Calculated properties

Compound  Case  Theory  Remark  Result
pristine p(2×2)-reconstructed Si(100) with buckled dimers  surface Si atom (bonded to 3 Si, and to C of the adsorbate; 0.2 Å below the adsorbate-free surface's top heavy atom) beside reacted AlMe2Cl (split into CH3AlCl (on Si) and CH3 (on Si)), 0.85 nm⁻² coverage  PBEsol ΔSCF on r²SCAN+rVV10 geometries  its lab check passed, but had no case like this; other products may be lower  Si 2p3/2 XPS peak position on a binding-energy scale zeroed at the adsorbate-free surface's vacuum level and calibrated with one measured line 104.51 eV; silicon 2p3/2 core-electron binding energy shift (ΔCEBE) from the same level in the substrate 0.17 eV
wurtzite MgO with 6 Be for Mg in 16 formula units  space group P1, fully optimized lattice, most stable atomic arrangement found  HSE06 on r²SCAN+rVV10 geometries  not checked against measurements; the wurtzite cell's phonons weren't tested  calculated band gap E_g 5.81 eV
HfO2:Ca (3.12 cat%) in the monoclinic P21/c phase with compensating V_O on 1.56% of sites  σ = 0, single SQS configuration, Hf31CaO63  r²SCAN+rVV10  -  cell angle beta 99.3 degrees; volume per cation 34.44 Å3
4H-carborundum  substitutional S on the C site, polytype 4H, site C_h, q = +2, N_def = 1E20 cm^-3, carrier scattering excluded  r²SCAN + T-matrix and Boltzmann transport  this method missed its lab check on dopants that give free carriers; the defect's scattering is probably a little low  defect contribution to the mean phonon scattering rate at 2 THz 0.068 ns⁻¹; defect contribution to the mean phonon scattering rate at 3 THz 0.38 ns⁻¹; defect contribution to the mean phonon scattering rate at 4 THz 1.4 ns⁻¹; defect contribution to the mean phonon scattering rate at 6 THz 19 ns⁻¹; defect contribution to the mean phonon scattering rate at 8 THz 140 ns⁻¹; defect contribution to the mean phonon scattering rate at 12 THz 62 ns⁻¹
gaseous As(O)H⁻  doublet, anion of: hydridooxoarsenic  ωB97X-D3(BJ)  -  As partial atomic charge (Hirshfeld) -0.30 e; O partial atomic charge (Hirshfeld) -0.57 e; H partial atomic charge (Hirshfeld) -0.13 e; integrated spin density on the As atom (Hirshfeld partitioning) 0.68; integrated spin density on the O atom (Hirshfeld partitioning) 0.30; integrated spin density on the H atom (Hirshfeld partitioning) 0.03
gaseous Rh(CO)2(NO)  name: dicarbonyl(nitrosyl)rhodium  binary-encounter-Bethe (BEB) theory on Hartree-Fock orbitals with an ωB97M-V threshold  not checked against measurements; Hartree-Fock's electronic state may differ from DFT's  rate coefficient for ionization by electron impact (Maxwell–Boltzmann distribution, k_BT_e = 2 eV) 3.6e-16 m³/s; rate coefficient for ionization by electron impact (Maxwell–Boltzmann distribution, k_BT_e = 3 eV) 2.5e-15 m³/s; rate coefficient for ionization by electron impact (Maxwell–Boltzmann distribution, k_BT_e = 5 eV) 1.5e-14 m³/s; rate coefficient for ionization by electron impact (Maxwell–Boltzmann distribution, k_BT_e = 10 eV) 7.7e-14 m³/s
elementary step AlHI* + * → AlI* + H* on Al3Ti(110) with Al termination  -  rev-vdW-DF2  -  Al-H bond length in the transition state (breaking bond) 2.42 Å; modulus of the imaginary harmonic frequency of the transition structure on a rigid slab 366 cm-1; Bader charge on the adsorbate in the transition state (net) -0.96 e; E_ZPE(TS) − E_ZPE(IS) -0.06 eV
missing N atom near the interface of a Si3N4 film on Si(001)  0.1 Å into the Si from interface 1, total charge +2, reaction: H in the N vacancy → the vacancy + H on a nearby anion  HISS + transition-state theory with a kT/h prefactor  one path at one site in one model; not checked against measurements  order of magnitude, log10(k/s⁻¹), of the forward rate with zero-point vibrational energy correction at 125 °C -19.6; order of magnitude, log10(k/s⁻¹), of the forward rate with zero-point vibrational energy correction at 400 °C -6.1
atomic Cl adsorbed on Al-terminated θ-CuAl2(001) precovered with 13.7 O per nm²  surface cell area 1.46 nm²  rev-vdW-DF2  this method missed its lab check on clean surfaces; the surface itself rearranges; the layer rearranges into a lower form than its reference; the layer has a lower arrangement that the search missed; may include a further rebuilding of the surface  adsorption energy (negative values indicate binding) -4.50 eV; adsorption energy relative to that on the clean surface (positive = destabilized) -0.60 eV
the reaction Ru(CH2CHCH2)2(cod)* → Ru(CH2CHCH2)2* + cod* on Ru(0001)  cod: 1,5-cyclooctadiene  rev-vdW-DF2  this method puts whole depositions too far uphill  ΔE_rxn (species adsorbed separately) -2.53 eV
wurtzite GaN doped with 4.17% B on the cation sites  0 GPa, one Ga46B2N48 quasirandom supercell, spatially uniform +P to −P switching through P6_3/mmc  HSE06 on r²SCAN+rVV10 geometries  -  calculated band gap E_g (at the transition state) 2.95 eV
(0001) surface of β-Si3N4 with 6.0 OH and 6.0 NH groups per square nanometre  RuO4 adsorbed, at a gas pressure of 10 Pa, in a 1.50 nm² simulation cell  transition-state theory on r²SCAN+rVV10  not checked against measurements; the slab has a lower form  log10(θ) at adsorption-desorption equilibrium for the intact molecule, 250 °C, reactions ignored -7.5